Simulation summary

HSE06 run on interstitial F near the interface of amorphous HfO2 on amorphous InGaZn4O7, 4.6 Å into the amorphous HfO2 from interface 1, bonded to 2 Hf at charge +1, bonded to 3 Hf at charge -1, Fermi level at the VBM of amorphous InGaZn4O7, against F2 molecules (remark: one site in one model; includes a wider rearrangement of the stack; its depth differs with its charge; not checked against measurements) finished: E^f (q = +1) = -3.00 eV
TASK on r2SCAN geometries run on BP (F-43m) with Te on 6.25% of the P sites (2.7×10²¹ cm⁻³), periodic array of neutral dopants, at the undoped r2SCAN lattice, no spin-orbit coupling (remark: the same calculation in HSE06 missed its lab check) finished: optical effective mass for the same electron doping modeled by a rigid Fermi-level shift in the undoped host = 0.418 m₀, unscreened plasma energy E_p for an equal density of conduction electrons in the frozen band structure of the undoped crystal = 2.97 eV
HSE06 on r2SCAN geometries run on amorphous Ga-Zn oxide (Ga:Zn = 1:2), Zn atom (bonded to 4 O at 1.94 to 2.02 Å) (the higher in coupling of 2 such), defect-free, quenched sample 7 (remark: such values missed their lab check; a learned potential made the glass) finished: ⁶⁷Zn quadrupolar coupling constant C_Q = 26.0 MHz
HSE06 on r2SCAN+rVV10 geometries run on tetragonal (P42/nmc) HfO2 with Y on 12.5% of the cation sites and Mo on 6.25% of the cation sites, stress-free, one quasi-random Hf26Y4Mo2O64 cell (remark: not checked against measurements; the tetragonal cell is distorted, and is tetragonal only on average) finished: top of the occupied states relative to that of the polar Pca2_1 phase, anion-aligned = -0.07 eV, ΔE_CBM vs polar Pca21 phase (anion alignment) = 0.53 eV
r2SCAN+rVV10//rev-vdW-DF2 run on Al(N(CH3)2)3 adsorbed on Al-terminated RuAl(100) precovered with 1.9 dmbd per nm², 1.61 nm² cell, dmbd: 2,3-dimethylbutadiene (remark: the same calculation in rev-vdW-DF2 missed its lab check on clean surfaces) finished: surface binding energy of the adsorbate, E_b (negative if bound) = -0.76 eV
PBEsol run on Zr4Al3 (space group P6/mmm), antisite disorder, long-range order parameter 0.75, where 1 is ordered and 0 random finished: typical nearest-neighbour Al–Al separation = 2.66 Å, typical shortest Al–Zr distance for each Al atom = 2.89 Å, typical nearest-neighbour Zr–Zr separation = 2.91 Å
r2SCAN+rVV10 run on SiO2 (amorphous, densified), reaction Si-O + NH3 → Si-NH2 + H-O of one molecule with one Si-O bond, at one 1.65 Å bond picked for a low transition state, with the attacked Si bonded to 4 O, and the leaving O to 2 Si at an angle of 123° to the bond, with the molecule beside it, before it reacts (remark: the glass is a bond-switching model) finished: internuclear distance r between the attacked silicon and the leaving oxygen = 1.74 Å, Si(attacked)–N(molecule) distance = 1.89 Å, d(N_molecule–H_transferred) = 1.02 Å, d(O_leaving–H_transferred) = 2.24 Å
CCSD(T) with a fixed core hole on r2SCAN+rVV10 geometries run on gaseous carbonyl fluoride (COF2), O atom (bonded to C), isolated molecule finished: O 1s binding energy shift relative to O bonded to 2 H in gas-phase H2O = 0.81 eV
r2SCAN run on β-N4Si3, (Ge_Si–Si_N) defect complex, charge +2, Cs symmetry, local vibrational mode: the 3rd highest of 3, mostly of atoms other than the defect's Si, in a phonon gap (remark: its lab check passed, but had no case like this; may lie within the host's longitudinal optical band) finished: wave number within the harmonic approximation = 760 cm-1, harmonic frequency with the defect's ²⁸Si replaced by ³⁰Si = 760 cm-1
r2SCAN with half a core hole run on amorphous In-Ga-Zn oxide (In:Ga:Zn = 2:3:1), O atom (neighbours Ga at 1.94 Å (which has 5 O), Zn at 1.99 Å (4 O), In at 2.15 Å (6 O)), defect-free, quenched sample 5, 1 eV broadening, energy scale calibrated to ZnO's measured peak (remark: not checked against measurements; a learned potential made the glass) finished: σ_peak (O K-edge absorption, 1st of 5 peaks) = 0.88 Mb, O K-edge XAS peak cross-section (peak 2 of 5) = 0.85 Mb, absolute height of the 3rd of 5 oxygen K-edge absorption peaks = 0.88 Mb, O K-edge absorption cross section at the 4th of 5 peaks = 0.83 Mb, O K-edge absorption cross section at the 5th of 5 peaks = 0.46 Mb
PBEsol ΔSCF on r2SCAN+rVV10 geometries run on bare Ir(111), surface Ir atom (bonded to 9 Ir, and to Ti of the adsorbate; 0.1 Å above the adsorbate-free surface's top heavy atom) beside the adsorbed product of the step Ti(NMe2)4 → Ti(NMe2)3* + NMe2*, coverage 0.98 per nm² (remark: its lab check passed, but had no case like this; the product may have lower forms) finished: binding energy of the Ir 4f7/2 photoemission line (zero at the Fermi level, calibrated using one measured line) = 60.42 eV, XPS chemical shift of Ir 4f7/2 from the substrate component = -0.39 eV
r2SCAN+rVV10 run on Hf0.5Zr0.5O2:Al,P (6.25 and 6.25 cat%, respectively) in the monoclinic P21/c phase, stress-free, one quasi-random Hf14Zr14Al2P2O64 cell (remark: not checked against measurements; a more distorted form of the stress-free monoclinic phase is lower) finished: ΔE relative to the polar Pca2_1 phase = -44.7 meV per formula unit
RPBE//rev-vdW-DF2 run on atomic O coadsorbed with 5.6 preadsorbed Cl atoms per nm² on Rh(211), 1.07 nm² cell (remark: the same calculation in rev-vdW-DF2 missed its lab check on clean surfaces) finished: formation energy referenced to gas-phase H2O and H2 = 1.59 eV, adsorption energy difference from the bare surface (positive if weaker) = 1.21 eV
DD-PBE0 on HSE06 geometries run on HfSiO4 (space group I41/amd), Si on Hf's site next to a vacancy of O, charge -1, spin 1/2, about C1 symmetry, nucleus: Hf with 7 O at 2.06 to 2.32 Å, 3.92 Å from the atom with the most spin finished: integrated spin magnetization in the atom's Voronoi volume = 0.011 electrons
RPBE run on Cl at the asymmetric 82° grain boundary (-1 3 -2)/(-1 0 1) in C54 TiSi2, lowest arrangement found, 4.97 solute atoms per nm², with a the shortest axis and c the longest (remark: not checked against measurements; the solute changed the boundary's structure; counted from an added atom in the bulk, though it's lower there on a host's site; a lower structure may exist) finished: segregation energy from an interstitial site in bulk TiSi2 (negative if bound) (mean per solute atom) = -3.74 eV
harmonic transition-state theory on RPBE//rev-vdW-DF2 run on decomposition of adsorbed SiCl2I2 to adsorbed SiClI2 and adsorbed Cl on silicon-terminated HfSi(210) (indexed with b < c < a) (remark: it probably has a faster way to split) finished: lg(k_rev/s⁻¹) at 300 °C, site-normalised, unit coverages = -0.1, log10 of the reactive sticking coefficient at 300 °C = 0.0
binary-encounter-Bethe (BEB) theory on G0W0 levels//ωB97X-D3(BJ) run on gaseous EtCOMe, name: 2-butanone (remark: not checked against measurements) finished: total electron impact ionisation cross-section at 70 eV = 12.2 Å², total electron impact ionisation cross-section at 100 eV = 12.1 Å², total electron impact ionisation cross-section at 200 eV = 9.76 Å², total electron impact ionisation cross-section at 500 eV = 5.80 Å², total electron impact ionisation cross-section at 1000 eV = 3.53 Å²
LAK on r2SCAN geometries run on indium zinc oxide (amorphous, 1 In per 5 Zn), O atom (bonded to 1 In and 3 Zn; 3.43 Å from the defect) at interstitial H (charge +1; as a hydroxyl; nearest metals Zn at 2.4 Å, Zn at 2.5 Å, Zn at 2.5 Å, Zn at 2.6 Å and Zn at 2.6 Å) (remark: such values missed their lab check; a learned potential made the glass; includes a lasting rearrangement of the glass) finished: ¹⁷O quadrupolar coupling constant C_Q = 2.02 MHz
r2SCAN+rVV10 run on hydroxylated m-HfO2(001) surface at a bridging OH coverage of 7.6 nm⁻², gain peak (mostly the O-H stretch of hydrogen-bonded OH bonded to two Hf; the higher in wavenumber of 2 such) in the infrared difference spectrum (after less before, reacting groups only, field normal to the surface, 20 cm-1 line width) of the step O-H* + MoO2Cl2 → O-MoO2Cl* + HCl, 1.1 nm² cell (remark: such values missed their lab check in r2SCAN+rVV10; the product may have lower forms) finished: wave number (harmonic) = 3346 cm-1
PBEsol ΔSCF on r2SCAN+rVV10 geometries run on rutile SnO2(110) bearing terminal and bridging OH at 4.7 and 4.7 nm⁻² respectively, N atom (in C4H12N2Sn; bonded to 2 C and Sn) of the adsorbed product of the step O-H* + O-Sn(NMe2)3* → (O)2Sn(NMe2)2* + HNMe2 (earlier: Sn(NMe2)4 binds at O-H and loses NMe2 as HNMe2), coverage 0.78 per nm² (remark: not checked against measurements; the product may have lower forms) finished: ΔE_B(N 1s) vs. gas-phase Sn[N(CH3)2]4 (N bonded to 2 C and Sn) = 0.21 eV
HSE06 on r2SCAN geometries run on indium gallium oxide (amorphous, 3 In per 1 Ga), O atom (bonded to 4 In at 2.02 to 2.24 Å), defect-free, quenched sample 6 (remark: such values missed their lab check; a learned potential made the glass) finished: ¹⁷O quadrupolar coupling constant C_Q = -2.45 MHz
HSE06 on r2SCAN geometries run on indium gallium oxide (amorphous, 1 In per 5 Ga), O atom (bonded to 3 Ga; 3.98 Å from the defect) at interstitial H (charge -1; as a hydroxyl; nearest metals Ga at 2.5 Å, Ga at 2.5 Å, Ga at 2.6 Å, Ga at 2.6 Å and Ga at 3.0 Å) (remark: such values missed their lab check; a learned potential made the glass; metals trap two of the electrons, and in HSE06 such forms are almost never as stable as charge +1) finished: ¹⁷O quadrupolar coupling constant C_Q = 4.38 MHz
r2SCAN run on indium zinc oxide (amorphous, 5 In per 1 Zn), In atom (neighbours O at 2.05, 2.08, 2.15, 2.43 and 2.45 Å; H at 1.90 Å; nearest metal In at 3.13 Å; 1.9 Å from the defect) at an O vacancy holding one H (charge +1; as H on metal; the missing O was bonded to 4 In; nearest metals In at 2.0 Å, In at 2.3 Å, In at 2.5 Å, In at 2.9 Å and Zn at 3.4 Å) (remark: not checked against measurements; a learned potential made the glass; without the cell's charged background, about 0.2 eV higher per unit of positive charge; with the core hole its sign may differ) finished: In 1s XPS binding energy shift (initial-state approximation) referenced to the mean of all In sites in the defect-free film = 0.09 eV, change in the atom's initial-state In 1s binding energy on introducing the defect = 0.25 eV
harmonic transition-state theory on optB88-vdW//rev-vdW-DF2 run on (CH3)2NNH2* dissociation into N(CH3)2* and NH2* on I-precovered Mo(110) (5.3 I/nm²), 1.12 nm² cell (remark: the same calculation in rev-vdW-DF2 missed its lab check on clean surfaces' barriers; the barrier may be too high, as the path starts above the reactants' lowest state; the layer rearranges into a higher form than its reference, and a lower one may exist; may be too fast, as any rise to the separated fragments isn't counted) finished: log10 of the forward rate constant in s⁻¹ at 200 °C = 4.7, log10 of the forward rate constant in s⁻¹ at 300 °C = 6.0, log10 of the forward rate constant in s⁻¹ at 400 °C = 6.9
r2SCAN run on interstitial O in the HfO2/Si(001) interface region, 0.6 Å into the Si from interface 1, the upper (001) face of Si against HfO2, bonded to 2 Si at charge 0, bonded to 1 Hf + 1 Si at charge -2 (remark: one site in one model; shallow levels aren't counted) finished: charge state stable for all Fermi levels in the Si band gap = 0.00 e
optB88-vdW//rev-vdW-DF2 run on reaction 5 AlH3(N(CH3)3)(g) + ZrI4(g) → ZrAl3(s) + 2 AlHI2(g) + 5 N(CH3)3(g) + 13/2 H2(g) (remark: this method missed its lab check, putting depositions too far uphill) finished: electronic energy of reaction = 1.22 eV, reaction free energy at 200 °C with each gas at 1 bar = -3.54 eV, reaction free energy at 300 °C with each gas at 1 bar = -4.45 eV, reaction free energy at 400 °C with each gas at 1 bar = -5.37 eV
LAK on r2SCAN geometries run on MgZnO2 (Pmc21) with Zr on 6.25% of the Mg sites (1.3×10²¹ cm⁻³), ordered alloy, periodic array of neutral dopants, at the undoped r2SCAN lattice, no spin-orbit coupling (remark: not checked against measurements) finished: Fermi level position above the conduction band edge of the undoped host in the rigid-band approximation (RBA) at the same electron count = 1.553 eV, N(E_F) of the undoped host with rigid bands filled to the same electron concentration = 3.4e+21 per eV per cm³
ωB97M-V/SMD//B3LYP-D4 run on the first transition state in the aqueous cleavage of the Si-N bond of SiF2-NH in the ring SiF2NH(SiH2NH)3 (a cluster model of silicon nitride) by H3PO4, 3 further explicit waters, etchant at 1 mol/L, associative path; at this point: Si-O forms and H transfer finished: WBI(Si–N_leaving) = 0.83, q_IAO(central Si) = 1.92 e, IAO charge on the leaving N = -1.19 e, Si-O WBO (bond being formed) = 0.17
rev-vdW-DF2 run on bare ruthenium (0001) substrate, band of the C-H stretch of CH bonded to two C and Ru (4 modes per cell) at the reacting site before the step C5H5* + H* → CpH (earlier: CpH dissociates at a bond to H), 1.0 nm² cell (remark: such values missed their lab check in r2SCAN+rVV10) finished: ω_harm (intensity-weighted mean) = 3086 cm-1
PBEsol run on Co (space group P63/mmc), under a constant hydrostatic tension of 2 GPa, in tension along [0001], other stresses relaxed, stress and strain counted from the hydrostatic state finished: transverse strain ε_[2-1-10] under an applied tensile strain of 1% = -0.2 %, transverse strain ε_[2-1-10] under an applied tensile strain of 2.5% = -0.5 %, transverse strain ε_[2-1-10] under an applied tensile strain of 5% = -0.9 %, transverse strain ε_[2-1-10] under an applied tensile strain of 7.5% = -1.3 %, transverse strain ε_[2-1-10] under an applied tensile strain of 10% = -1.6 %
r2SCAN on PBEsol geometries run on amorphous solid Ru48Si12N40, melt-quenched (remark: some light atoms bonded to each other; not fully relaxed; a learned potential made the glass) finished: N(E_F) = 0.52 states/(eV atom)
r2SCAN+rVV10 run on hydrogenated amorphous silicon, with 10% H (modelled as H12Si108), reaction Si-H + CH3OH → Si-OCH3 + H2 of one molecule with one Si-H bond, at one 1.5 Å bond picked as typical, with the attacked Si bonded to H at 1.50, Si at 2.38, Si at 2.39 and Si at 2.41 Å, and the leaving H to 1 Si (remark: a learned potential made the glass; some cells of the glass have a lower form) finished: zero-point shift in the energy of the molecular precursor state at the bond (free gas and empty glass as reference) = 0.04 eV, transition-state ΔZPE with respect to the free molecule and the bare glass = -0.06 eV, reaction zero-point correction ΔZPE (vs. free gas and empty glass, by-product outgassed) = -0.16 eV